Computed values

ZrNbSe4 [I-4m2], -1.5% uniaxial strain along [001], other dimensions held
functional: DFT (PBEsol)
phonon resistivity ρ<sub>ph</sub> perpendicular to c at room temperature: 105.8 micro-ohm cm
300 K lattice-scattering resistivity along c: 171.7 micro-ohm cm
electron-phonon mass enhancement parameter λ: 0.842
300 K electron mean free path: 2.267 nm

Mg<sub>6</sub>In<sub>2</sub>N [P4/mmm]
functional: DFT (r2SCAN)
phonon resistivity ρ<sub>ph</sub> perpendicular to c at room temperature: 11.82 micro-ohm cm
300 K lattice-scattering resistivity along c: 16.20 micro-ohm cm
electron-phonon mass enhancement parameter λ: 0.337
300 K electron mean free path: 12.55 nm

ZrNiCuAl [P-6m2]
functional: DFT (r2SCAN)
phonon resistivity ρ<sub>ph</sub> perpendicular to c at room temperature: 37.64 micro-ohm cm
300 K lattice-scattering resistivity along c: 146.4 micro-ohm cm
electron-phonon mass enhancement parameter λ: 0.532
300 K electron mean free path: 3.942 nm

HfVN2 [P-6], on the lattice of NbVN2
functional: DFT (PBEsol)
phonon resistivity ρ<sub>ph</sub> perpendicular to c at room temperature: 32.54 micro-ohm cm
300 K lattice-scattering resistivity along c: 52.61 micro-ohm cm
electron-phonon mass enhancement parameter λ: 0.361
300 K electron mean free path: 3.640 nm

Hf<sub>2</sub>GeN [P6<sub>3</sub>/mmc], with the lattice vectors of Ti<sub>2</sub>GeN
functional: DFT (r2SCAN)
phonon resistivity ρ<sub>ph</sub> perpendicular to c at room temperature: 9.779 micro-ohm cm
300 K lattice-scattering resistivity along c: 18.49 micro-ohm cm
electron-phonon mass enhancement parameter λ: 0.432
300 K electron mean free path: 9.279 nm

YMgRh<sub>2</sub>Ge<sub>2</sub> [P-3m1]
functional: DFT (r2SCAN)
phonon resistivity ρ<sub>ph</sub> perpendicular to c at room temperature: 17.14 micro-ohm cm
300 K lattice-scattering resistivity along c: 26.86 micro-ohm cm
electron-phonon mass enhancement parameter λ: 0.390
300 K electron mean free path: 6.986 nm

YRh4P3 [P4/mmm], on the lattice of CaRh4P3
functional: DFT (PBEsol)
phonon resistivity ρ<sub>ph</sub> perpendicular to c at room temperature: 30.89 micro-ohm cm
300 K lattice-scattering resistivity along c: 24.52 micro-ohm cm
electron-phonon mass enhancement parameter λ: 0.320
300 K electron mean free path: 7.409 nm

TiIr<sub>2</sub>In [I4/mmm], with the lattice vectors of HfIr<sub>2</sub>In
functional: DFT (r2SCAN)
phonon resistivity ρ<sub>ph</sub> perpendicular to c at room temperature: 66.49 micro-ohm cm
300 K lattice-scattering resistivity along c: 7.310 micro-ohm cm
electron-phonon mass enhancement parameter λ: 0.286
300 K electron mean free path: 11.10 nm

CuAl2-type Ta<sub>2</sub>Ni [I4/mcm]
functional: DFT (PBEsol)
phonon resistivity ρ<sub>ph</sub> perpendicular to c at room temperature: 52.73 micro-ohm cm
300 K lattice-scattering resistivity along c: 35.91 micro-ohm cm
electron-phonon mass enhancement parameter λ: 0.628
300 K electron mean free path: 2.464 nm

PtNiCuAl<sub>3</sub> [P4mm]
functional: DFT (r2SCAN)
phonon resistivity ρ<sub>ph</sub> perpendicular to c at room temperature: 10.61 micro-ohm cm
300 K lattice-scattering resistivity along c: 16.60 micro-ohm cm
electron-phonon mass enhancement parameter λ: 0.486
300 K electron mean free path: 13.20 nm

V3AgCu [I4mm]
functional: DFT (r2SCAN)
phonon resistivity ρ<sub>ph</sub> perpendicular to c at room temperature: 43.33 micro-ohm cm
300 K lattice-scattering resistivity along c: 56.07 micro-ohm cm
electron-phonon mass enhancement parameter λ: 0.601
300 K electron mean free path: 2.731 nm

RuNi<sub>3</sub>Si<sub>8</sub> [Pm-3m], biaxial ε<sub>∥</sub> = +0.8%, (001) plane
functional: DFT (PBEsol)
phonon resistivity ρ<sub>ph</sub> perpendicular to c at room temperature: 12.72 micro-ohm cm
300 K lattice-scattering resistivity along c: 13.38 micro-ohm cm
electron-phonon mass enhancement parameter λ: 0.238
300 K electron mean free path: 16.52 nm

Y3Ag2In [P4/mmm]
functional: DFT (r2SCAN)
phonon resistivity ρ<sub>ph</sub> perpendicular to c at room temperature: 36.44 micro-ohm cm
300 K lattice-scattering resistivity along c: 45.21 micro-ohm cm
electron-phonon mass enhancement parameter λ: 0.394
300 K electron mean free path: 4.475 nm

ScLiGa<sub>2</sub> [R-3m], with the lattice vectors of ScCuGa<sub>2</sub>
functional: DFT (r2SCAN)
phonon resistivity ρ<sub>ph</sub> perpendicular to c at room temperature: 22.51 micro-ohm cm
300 K lattice-scattering resistivity along c: 23.13 micro-ohm cm
electron-phonon mass enhancement parameter λ: 0.344
300 K electron mean free path: 7.934 nm

LaC [I4/mmm]
functional: DFT (r2SCAN)
remark: doubtful: the result may have an error that comes from the set-up or the analysis
phonon resistivity ρ<sub>ph</sub> perpendicular to c at room temperature: 109.9 micro-ohm cm
300 K lattice-scattering resistivity along c: 12.54 micro-ohm cm
electron-phonon mass enhancement parameter λ: 0.616
300 K electron mean free path: 5.637 nm

Ti<sub>3</sub>MoN<sub>4</sub> [P-6m2], with the lattice vectors of W<sub>3</sub>MoN<sub>4</sub>
functional: DFT (r2SCAN)
phonon resistivity ρ<sub>ph</sub> perpendicular to c at room temperature: 65.17 micro-ohm cm
300 K lattice-scattering resistivity along c: 74.11 micro-ohm cm
electron-phonon mass enhancement parameter λ: 0.534
300 K electron mean free path: 2.820 nm

L10 PtPd
functional: DFT (PBEsol)
phonon resistivity ρ<sub>ph</sub> perpendicular to c at room temperature: 7.740 micro-ohm cm
300 K lattice-scattering resistivity along c: 8.107 micro-ohm cm
electron-phonon mass enhancement parameter λ: 0.398
300 K electron mean free path: 7.057 nm

AgAuIn<sub>4</sub> [P4/mmm], with the lattice vectors of NiAuIn<sub>4</sub>
functional: DFT (PBEsol)
phonon resistivity ρ<sub>ph</sub> perpendicular to c at room temperature: 6.337 micro-ohm cm
300 K lattice-scattering resistivity along c: 6.486 micro-ohm cm
electron-phonon mass enhancement parameter λ: 0.355
300 K electron mean free path: 17.45 nm

Mg<sub>4</sub>AlSn [P4/mmm]
functional: DFT (r2SCAN)
phonon resistivity ρ<sub>ph</sub> perpendicular to c at room temperature: 14.37 micro-ohm cm
300 K lattice-scattering resistivity along c: 17.81 micro-ohm cm
electron-phonon mass enhancement parameter λ: 0.286
300 K electron mean free path: 13.87 nm

Al<sub>2</sub>B [R-3m]
functional: DFT (PBEsol)
phonon resistivity ρ<sub>ph</sub> perpendicular to c at room temperature: 5.048 micro-ohm cm
300 K lattice-scattering resistivity along c: 7.421 micro-ohm cm
electron-phonon mass enhancement parameter λ: 0.521
300 K electron mean free path: 14.06 nm

YSc<sub>2</sub>Ni<sub>3</sub> [P4/mmm], with the lattice vectors of YSc<sub>2</sub>Pd<sub>3</sub>
functional: DFT (r2SCAN)
phonon resistivity ρ<sub>ph</sub> perpendicular to c at room temperature: 18.88 micro-ohm cm
300 K lattice-scattering resistivity along c: 25.58 micro-ohm cm
electron-phonon mass enhancement parameter λ: 0.471
300 K electron mean free path: 4.663 nm

YPd<sub>5</sub>Ga [P4/mmm], with the lattice vectors of YPd<sub>5</sub>Si
functional: DFT (PBEsol)
phonon resistivity ρ<sub>ph</sub> perpendicular to c at room temperature: 9.350 micro-ohm cm
300 K lattice-scattering resistivity along c: 10.96 micro-ohm cm
electron-phonon mass enhancement parameter λ: 0.147
300 K electron mean free path: 18.36 nm

CaNiGa<sub>6</sub> [P4/mmm]
functional: DFT (r2SCAN)
phonon resistivity ρ<sub>ph</sub> perpendicular to c at room temperature: 11.57 micro-ohm cm
300 K lattice-scattering resistivity along c: 25.63 micro-ohm cm
electron-phonon mass enhancement parameter λ: 0.421
300 K electron mean free path: 10.89 nm

YPd2AlGa2 [P-3m1]
functional: DFT (r2SCAN)
phonon resistivity ρ<sub>ph</sub> perpendicular to c at room temperature: 24.78 micro-ohm cm
300 K lattice-scattering resistivity along c: 42.90 micro-ohm cm
electron-phonon mass enhancement parameter λ: 0.774
300 K electron mean free path: 4.209 nm